## decomposition of chemisorbed or physisorbed SiClI to surface-bound SiI and Cl on Ni/Si-terminated NiSi(111)
RPBE//rev-vdW-DF2 results
remark: the surface itself rearranges; a bond is so stretched that an adsorbate may be little more than its pieces; no saddle, as the path falls straight to the products; further bonds break past the saddle
forward barrier on the proposed reaction coordinate, measured from the adsorbed reactant: 0.26 eV

## SiF2(a) → SiF(a) + F(a) on the (110) face of CsCl-prototype RuSi terminated by both Ru and Si
rev-vdW-DF2 results
remark: this method missed its lab check; no saddle, and the path may rise further
forward barrier on the proposed reaction coordinate, measured from the adsorbed reactant: 0.85 eV
E_a,app along the proposed path (gas-phase reactant as reference): -1.48 eV

## reaction AlH2(Cp)* → AlH2* + (Cp)* on Al/Ni-terminated NiAl(110)
RPBE//rev-vdW-DF2 results
remark: no saddle was found on the path
forward barrier on the proposed reaction coordinate, measured from the adsorbed reactant: 1.12 eV
E_a,app along the proposed path (gas-phase reactant as reference): -0.17 eV

## SiH3* → SiH2* + H* on the Si-terminated tetragonal WSi2(112) surface
r2SCAN+rVV10//rev-vdW-DF2 results
remark: the same calculation in rev-vdW-DF2 missed its lab check; no saddle, as the path falls straight to the products
forward barrier on the proposed reaction coordinate, measured from the adsorbed reactant: 0.19 eV

## dissociation of adsorbed O2 into 2 adsorbed O atoms on N/Ti-terminated TiN(100)
r2SCAN+rVV10//rev-vdW-DF2 results
remark: the same calculation in rev-vdW-DF2 missed its lab check; no saddle was found on the path
forward barrier on the proposed reaction coordinate, measured from the adsorbed reactant: 0.00 eV
E_a,app along the proposed path (gas-phase reactant as reference): -3.19 eV

## the reaction Al(acac)(CH3)2* → Al(acac)(CH3)* + CH3* on Mo(321), acac: acetylacetonate
optB88-vdW//rev-vdW-DF2 results
remark: the same calculation in rev-vdW-DF2 missed its lab check; a stray imaginary mode, so a lower structure may lie near; the barrier may be far too high, as the path may not begin at the reactant's lowest pose; no saddle was found on the path
forward barrier on the proposed reaction coordinate, measured from the adsorbed reactant: 0.84 eV
E_a,app along the proposed path (gas-phase reactant as reference): -2.62 eV

## CoH(PF3)2* dissociation into CoH(PF3)* and PF3* on the Al/Co-terminated CoAl(110) surface
r2SCAN+rVV10//rev-vdW-DF2 results
remark: the same calculation in rev-vdW-DF2 missed its lab check; the energy of spin polarization is rev-vdW-DF2's; the program warned about an electronic state; may be too high, as its change with spin is borrowed; no saddle, as the path falls straight to the products; the slab's lower magnetic state isn't used; the top lies below the separated reactants or products
forward barrier on the proposed reaction coordinate, measured from the adsorbed reactant: -0.11 eV

## loss of one Cl atom from adsorbed Al(CH3)Cl2 to the Ru(0001) surface, leaving Al(CH3)Cl* and Cl*
optB88-vdW//rev-vdW-DF2 results
remark: the same calculation in rev-vdW-DF2 missed its lab check; a bond is so stretched that an adsorbate may be little more than its pieces; the path may not begin at the reactant's pose; no saddle, as the path falls straight to the products
forward barrier on the proposed reaction coordinate, measured from the adsorbed reactant: 0.06 eV

## dissociation of adsorbed AlH3(N(CH3)3) into adsorbed AlH3 and adsorbed N(CH3)3 on Ni(111)
RPBE//rev-vdW-DF2 results
remark: it probably has a faster way to split; no saddle, and the path may rise further; the top lies below the separated reactants or products
forward barrier on the proposed reaction coordinate, measured from the adsorbed reactant: 1.00 eV
E_a,app along the proposed path (gas-phase reactant as reference): -0.75 eV

## the reaction Mo(CH3C(CH2)(CH3)N)* → Mo* + CH3C(CH2)(CH3)N* on Si-terminated tetragonal MoSi2(112)
RPBE//rev-vdW-DF2 results
remark: no saddle, and the path may rise further
forward barrier on the proposed reaction coordinate, measured from the adsorbed reactant: 1.30 eV

## the reaction MoO2(HBr)(NH2)Br* → MoO2(NH2)Br* + HBr* on Mo/N-terminated β-Mo2N(001)
r2SCAN+rVV10//rev-vdW-DF2 results
remark: the same calculation in rev-vdW-DF2 missed its lab check; the barrier may be far too high, as the path may not begin at the reactant's lowest pose; no saddle, as the path falls straight to the products
forward barrier on the proposed reaction coordinate, measured from the adsorbed reactant: 2.97 eV

## C2H2* dissociation to 2 CH* on Rh(111) pre-covered with 4.0 C atoms/nm², periodic surface cell of 1.01 square nanometres
optB88-vdW//rev-vdW-DF2 results
remark: the same calculation in rev-vdW-DF2 missed its lab check on clean surfaces' barriers; the barrier may be far too high, as the top wasn't joined to the reactant; no saddle, as the path falls straight to the products
forward barrier on the proposed reaction coordinate, measured from the adsorbed reactant: 0.76 eV
energy of the highest point on the proposed reaction path with respect to the isolated adsorbed products: 0.92 eV

## reaction Ru(C6H6)(chd)* → Ru(C6H6)* + chd* on Al-terminated RuAl(100), chd: 1,3-cyclohexadiene
optB88-vdW//rev-vdW-DF2 results
remark: the same calculation in rev-vdW-DF2 missed its lab check; a lower path, on which other bonds change too, may exist; a much lower path may exist; no saddle, and the path may rise further
forward barrier on the proposed reaction coordinate, measured from the adsorbed reactant: 3.10 eV
E_a,app along the proposed path (gas-phase reactant as reference): 2.35 eV

## loss of one H atom from adsorbed SiHI3 to the Cu(111) surface, leaving SiI3* and H*
optB88-vdW//rev-vdW-DF2 results
remark: the same calculation in rev-vdW-DF2 missed its lab check; it probably has a faster way to split; no saddle was found on the path; further bonds break past the saddle
forward barrier on the proposed reaction coordinate, measured from the adsorbed reactant: 0.19 eV
E_a,app along the proposed path (gas-phase reactant as reference): -0.74 eV

## the reaction SiBr2N(CH3)2* → SiBrN(CH3)2* + Br* on Si-terminated Mo3Si(110)
optB88-vdW//rev-vdW-DF2 results
remark: the same calculation in rev-vdW-DF2 missed its lab check; no saddle was found on the path
forward barrier on the proposed reaction coordinate, measured from the adsorbed reactant: 0.22 eV

## surface reaction CH3CHCH2* → CH2CHCH2* + H* on the Si-terminated PtSi(011) surface (axes b < a < c)
optB88-vdW//rev-vdW-DF2 results
remark: the same calculation in rev-vdW-DF2 missed its lab check; no saddle, as the path falls straight to the products
forward barrier on the proposed reaction coordinate, measured from the adsorbed reactant: 1.12 eV
E_a,app along the proposed path (gas-phase reactant as reference): -0.59 eV

## the reaction Ti(CH3C(CH2)CH3)(CH3)Cl2* → Ti(CH3)Cl2* + CH3C(CH2)CH3* on Al-terminated γ-TiAl(110)
r2SCAN+rVV10//rev-vdW-DF2 results
remark: the same calculation in rev-vdW-DF2 missed its lab check; no saddle, as the path falls straight to the products; the slab's lower magnetic state isn't used
forward barrier on the proposed reaction coordinate, measured from the adsorbed reactant: 0.21 eV

## the reaction Co(CH2CHCH2)(CO)2* → Co(CH2CHCH2)(CO)* + CO* on Si-terminated CoSi2(111)
rev-vdW-DF2 results
remark: this method missed its lab check; no saddle, as the path falls straight to the products
forward barrier on the proposed reaction coordinate, measured from the adsorbed reactant: 0.20 eV

## the reaction Ta(NH)Cl3* → Ta(NH)Cl2* + Cl* on N-terminated ε-TaN(10-11)
RPBE//rev-vdW-DF2 results
remark: no saddle, as the path falls straight to the products
forward barrier on the proposed reaction coordinate, measured from the adsorbed reactant: 0.18 eV

## reaction SiH2N(C(CH3)(NCH3))(CH3)* → SiHN(C(CH3)(NCH3))(CH3)* + H* on Sc/Si-terminated ScSi(010) (axes c < a < b)
RPBE//rev-vdW-DF2 results
remark: the program warned about an electronic state; no saddle, as the path falls straight to the products
forward barrier on the proposed reaction coordinate, measured from the adsorbed reactant: 0.55 eV

## reaction Ti(CH3CH(CH3)O)3* → Ti(CH3CH(CH3)O)2* + CH3CH(CH3)O* on Si-terminated C54-TiSi2(111)
r2SCAN+rVV10//rev-vdW-DF2 results
remark: the same calculation in rev-vdW-DF2 missed its lab check; no saddle was found on the path
forward barrier on the proposed reaction coordinate, measured from the adsorbed reactant: 0.95 eV

## the reaction CuCl* → Cu* + Cl* on Al-terminated θ-CuAl2(001) precovered with 3.4 CH3CH(CH2)CH3 per nm², 1.46 nm² cell
RPBE//rev-vdW-DF2 results
remark: the surface itself rearranges; the layer rearranges into a higher form than its reference, and a lower one may exist; no saddle, as the path falls straight to the products
forward barrier on the proposed reaction coordinate, measured from the adsorbed reactant: 0.04 eV
energy of the highest point on the proposed reaction path with respect to the isolated adsorbed products: 0.84 eV
E_a,app along the proposed path (gas-phase reactant as reference): -2.16 eV

## the reaction Al(CH3)3Br* → Al(CH3)3* + Br* on W(110)
optB88-vdW//rev-vdW-DF2 results
remark: the same calculation in rev-vdW-DF2 missed its lab check; a bond is so stretched that an adsorbate may be little more than its pieces; no saddle, as the path falls straight to the products; further bonds break past the saddle
forward barrier on the proposed reaction coordinate, measured from the adsorbed reactant: 0.14 eV

## bond scission of adsorbed Al(C2H5)2(CH3) that gives Al(C2H5)2* and CH3* on the Al-terminated (110) surface of Al3Ta
optB88-vdW//rev-vdW-DF2 results
remark: the same calculation in rev-vdW-DF2 missed its lab check; no saddle, as the path falls straight to the products; the top lies below the separated reactants or products
forward barrier on the proposed reaction coordinate, measured from the adsorbed reactant: 0.04 eV
E_a,app along the proposed path (gas-phase reactant as reference): -1.27 eV

## the reaction SiBr* → Br* + Si* on Si-terminated NbSi2(10-12)
optB88-vdW//rev-vdW-DF2 results
remark: the same calculation in rev-vdW-DF2 missed its lab check; no saddle, as the path falls straight to the products
forward barrier on the proposed reaction coordinate, measured from the adsorbed reactant: 0.55 eV

## I dissociation step SiI2N(C(CH3)(NCH(CH3)2))(CH(CH3)2)(ad) → SiIN(C(CH3)(NCH(CH3)2))(CH(CH3)2)(ad) + I(ad) on the Co/Si-terminated CoSi(100) slab
rev-vdW-DF2 results
remark: this method missed its lab check; close to its periodic image, so may depend on the cell's size; no saddle, as the path falls straight to the products
forward barrier on the proposed reaction coordinate, measured from the adsorbed reactant: 0.08 eV

## the reaction Ti(CH2)(CH3)Cp2* → Ti(CH3)Cp2* + CH2* on Al-terminated Al3Ti(110)
optB88-vdW//rev-vdW-DF2 results
remark: the same calculation in rev-vdW-DF2 missed its lab check; no saddle was found on the path
forward barrier on the proposed reaction coordinate, measured from the adsorbed reactant: 0.56 eV

## SiBrI2* dissociation to SiI2* + Br* over Si-terminated TiSi(210) (lattice constants b < c < a)
rev-vdW-DF2 results
remark: this method missed its lab check; no saddle was found on the path
forward barrier on the proposed reaction coordinate, measured from the adsorbed reactant: 0.04 eV

## the reaction Ir(cyclo[CCH2CH2CHCHCH2CH2CH])(EtCp)* → Ir(EtCp)* + cyclo[CCH2CH2CHCHCH2CH2CH]* on Ir(111)
r2SCAN+rVV10//rev-vdW-DF2 results
remark: the same calculation in rev-vdW-DF2 missed its lab check; no saddle was found on the path
forward barrier on the proposed reaction coordinate, measured from the adsorbed reactant: 1.45 eV

## cyclo[C(CH2CH3)(SiCl)CHCHCHCH]* → EtCp* + SiCl* on Si-terminated NiSi2(111)
RPBE//rev-vdW-DF2 results
remark: no saddle, as the path falls straight to the products
forward barrier on the proposed reaction coordinate, measured from the adsorbed reactant: 0.23 eV

## the reaction Mo((CH3)3CN)(N(CH3)2)* → Mo(N(CH3)2)* + (CH3)3CN* on Si-terminated Mo5Si3(110)
RPBE//rev-vdW-DF2 results
remark: a ligand is bound by another atom than usual; no saddle was found on the path; the top lies below the separated reactants or products
forward barrier on the proposed reaction coordinate, measured from the adsorbed reactant: -0.16 eV